Simulation summary

ordered In₀.₅Ga₀.₅Se [R3m]
functional: PBE+D3(BJ)
c13: 12.14 GPa
c33: 35.86 GPa
c44: 11.09 GPa
νH: 0.249